Computed values

Crystal  Symmetry  Case  Theory  Remark  Result  lab value
Li2ZnGeS4  Pc  Bi substituting for Ge, 1 in 4  DFT-PBEsol  -  theoretical maximum gap around the Fermi energy 1.530 eV; theoretical highest occupied to lowest unoccupied eigenvalue gap 0.179 eV  undoped Li2ZnGeS4 (β, monoclinic, Pc): band gap 3.49 eV
Ru7Ge2Si5  P4/mmm  Al_Si defect (site 2 of 3), 20% Al  DFT-PBEsol  -  density of states within about 0.4 eV of the Fermi energy 0.225 states/eV per atom  -
(11-20)-oriented Y4N3 surface  R-3m  6.9 Å film  hybrid DFT (HSE06)  -  density of states within about 0.2 eV of the Fermi energy 0.615 states/eV per atom  -
(1 0 0)-oriented Si2CGe surface  Fmm2  7.0 Å film  DFT (r2SCAN)  -  theoretical minimum direct band gap 0.829 eV  -
(11-20)-oriented K2RbCs3Sb2 surface  P3m1  6.1 Å film  PET-MAD-S 1.6+D3(BJ) (machine-learned potential)  -  surface energy per unit area 0.2 J m⁻²  -
Ir3Ca5O12  P-62m  Hf_Ca defect (7-fold site), 1 in 10  DFT (r2SCAN)  doubtful: the average over energy may be far from the value at the Fermi level itself, and can even change the other way  density of states within about 0.4 eV of the Fermi energy 0.459 states/eV per atom  -
CaTeO4  Pbcn  -  DD-r2SCANH  -  theoretical maximum gap around the Fermi energy 6.188 eV; theoretical highest occupied to lowest unoccupied eigenvalue gap 6.188 eV  -
(1 0 0)-oriented Cd3Mg2Se2Te3 surface  Imm2  6.7 Å film  DFT-PBEsol  doubtful: the cells may differ in a second way, such as a distortion that only some of them made, so their differences needn't come from the stated change  electron affinity χ 3.9 eV  -